Q: What does HSE06 give for a Vac_Mo^0 center (site 2 of 3) in a sheet of Mo3NbS8 (36-atom host supercell)?
A: The density of states within about 0.4 eV of the Fermi level is 0.292 states/eV per atom.

Q: What does LDA give for vanadium replacing Nb in hexagonal MoNbTa2Se8 [P-6m2, #187] (substituted fraction x = 1/4)?
A: The density of states within about 0.4 eV of the Fermi level is 0.557 states/eV per atom, the spin polarisation near the Fermi level is 0.00 %, the net spin moment of the cell is 0.198 μB and the largest spin moment on one atom is 0.103 μB.

Q: What does r²SCAN give for a Sr_Y^0 center in cubic Pb6YSr [Fm-3m, #225] (32-atom host supercell)?
A: The density of states within about 0.4 eV of the Fermi level is 0.410 states/eV per atom.

Task: estimate the HSE12 result for a Vac_La^0 center in tetragonal Ga4ZnAu3La2 [P-4m2, #115] (30-atom host supercell).
Answer: density of states within about 0.4 eV of the Fermi level 0.354 states/eV per atom

Q: What does HSE06 give for an Au_Mg center (4-fold site) in hexagonal Ag4YMg6 [P-6m2, #187] (substituted fraction x = 1/18)?
A: The density of states within about 0.4 eV of the Fermi level is 0.360 states/eV per atom.

Q: What does r²SCAN+SOC give for a Vac_Ru^0 center (site 3 of 3) in orthorhombic IrRu7Si8 [Fmmm, #69] (32-atom host supercell) (remark: doubtful)?
A: The density of states within about 0.4 eV of the Fermi level is 0.170 states/eV per atom.

Q: What does PBEsol give for a Vac_Au^0 center in cubic Au4LaCa3 [Im-3m, #229] (32-atom host supercell)?
A: The density of states within about 0.4 eV of the Fermi level is 0.670 states/eV per atom.

Task: estimate the HSE06 result for monoclinic Nb4Ta4AsP7 [Cm, #8].
Answer: density of states within about 0.4 eV of the Fermi level 0.126 states/eV per atom

Task: estimate the r²SCAN result for a Zn_Ni center in orthorhombic NiZr3 [Cmcm, #63] (substituted fraction x = 1/6).
Answer: density of states within about 0.4 eV of the Fermi level 1.064 states/eV per atom

Task: estimate the LDA result for a Cr_Si center (9-fold site) in trigonal diplatinum silicide (Pt2Si) [P31m, #157] (substituted fraction x = 1/9).
Answer: density of states within about 0.4 eV of the Fermi level 0.373 states/eV per atom, spin polarisation near the Fermi level 40.84 %, net spin moment of the cell 2.003 μB and largest spin moment on one atom 1.969 μB

Q: What does HSE12 give for an Y_i^0 center in hexagonal ScYCSe [P63mc, #186] (32-atom host supercell)?
A: The density of states within about 0.4 eV of the Fermi level is 0.212 states/eV per atom.

Task: estimate the HSE06 result for an In_Ge center (next to 6 Cu and 3 Sc) in hexagonal CuScGe [P-62m, #189] (5.56% In doping).
Answer: density of states within about 0.4 eV of the Fermi level 0.152 states/eV per atom

Task: estimate the HSE06 result for a P_N center in orthorhombic SnZr3N [Cmcm, #63] (substituted fraction x = 1/6).
Answer: density of states within about 0.4 eV of the Fermi level 0.377 states/eV per atom

Task: estimate the HSE06 result for cubic RuV2Ta [F-43m, #216].
Answer: density of states within about 0.4 eV of the Fermi level 0.652 states/eV per atom

Q: What does HSEsol give for monoclinic Ni2Pt2W [C2/m, #12]?
A: The density of states within about 0.4 eV of the Fermi level is 0.509 states/eV per atom.

Task: estimate the r²SCAN+rVV10 result for Ni substituting for Pt (site 4 of 4) in VPt9Pd2 [P4/mmm] (1 in 36).
Answer: density of states within about 0.4 eV of the Fermi level 1.232 states/eV per atom

Q: What does r²SCAN give for tetragonal FeNb2 [I4/mcm, #140]?
A: The density of states within about 0.4 eV of the Fermi level is 1.096 states/eV per atom.

Q: What does LDA give for a Si_Fe^0 center in tetragonal Fe2CaSiP [I4mm, #107] (25-atom host supercell)?
A: The density of states within about 0.4 eV of the Fermi level is 0.733 states/eV per atom.

Q: What does r²SCAN give for a Nb_Ta^0 center in orthorhombic ordered Ta0.5Nb1.5C [Pmn21, #31] (24-atom host supercell)?
A: The density of states within about 0.4 eV of the Fermi level is 0.331 states/eV per atom.

Q: What does SOGGA give for a Cd_Al center in L12 AlPt3 (substituted fraction x = 1/8)?
A: The density of states within about 0.4 eV of the Fermi level is 0.615 states/eV per atom.

Task: estimate the BEEF-vdW result for an Au_Pd center in tetragonal Ni7Pd [P4/mmm, #123] (25% Au doping).
Answer: density of states within about 0.4 eV of the Fermi level 1.451 states/eV per atom, spin polarisation near the Fermi level -66.60 %, net spin moment of the cell 17.79 μB and largest spin moment on one atom 0.661 μB

Q: What does r²SCAN+D3(BJ)+SOC give for Ga substituting for Al in La3Al2 [P4/mbm] (25% Ga)?
A: The density of states within about 0.4 eV of the Fermi level is 1.069 states/eV per atom.

Q: What does r²SCAN give for a Sn_In center in hexagonal InAu2Ca [P63/mmc, #194] (substituted fraction x = 1/8)?
A: The density of states within about 0.4 eV of the Fermi level is 0.370 states/eV per atom.

Q: What does r²SCAN give for a Cu_Al^0 center (8-fold site) in orthorhombic Al3Cu2Sr [Cmcm, #63] (24-atom host supercell)?
A: The density of states within about 0.4 eV of the Fermi level is 0.305 states/eV per atom.

Task: estimate the r²SCAN-L result for skutterudite Pt4BaGe12.
Answer: density of states within about 0.4 eV of the Fermi level 0.497 states/eV per atom

Task: estimate the HSE06 result for In2CuCl2Br2 [I4/mmm].
Answer: density of states within about 0.4 eV of the Fermi level 0.415 states/eV per atom

Q: What does BLYP give for TiCuAgF8 [P3m1]?
A: The density of states within about 0.4 eV of the Fermi level is 0.694 states/eV per atom, the spin polarisation near the Fermi level is -31.91 % and the largest spin moment on one atom is 0.478 μB.

Q: What does r²SCAN+rVV10 give for a Ni_Pt center in cubic CuPtScMg [F-43m, #216] (substituted fraction x = 1/8)?
A: The density of states within about 0.4 eV of the Fermi level is 0.541 states/eV per atom.

Task: estimate the r²SCAN+SOC result for In6AsSb5 [P-1].
Answer: density of states within about 0.4 eV of the Fermi level 0.510 states/eV per atom

Task: estimate the LDA result for tetragonal Fe2UP2 [I4/mmm, #139].
Answer: density of states within about 0.4 eV of the Fermi level 1.528 states/eV per atom and largest spin moment on one atom 0.000 μB

Task: estimate the r²SCAN result for a Ge_Al center in cubic SnAlV6 [Pm-3, #200] (substituted fraction x = 1/4) (remark: doubtful: the cells may be in different spin or electronic states, so their differences needn't come from the stated change).
Answer: density of states within about 0.4 eV of the Fermi level 1.129 states/eV per atom

Task: estimate the r²SCAN result for tetragonal Al5Ni3PtRu [P4mm, #99].
Answer: density of states within about 0.4 eV of the Fermi level 0.401 states/eV per atom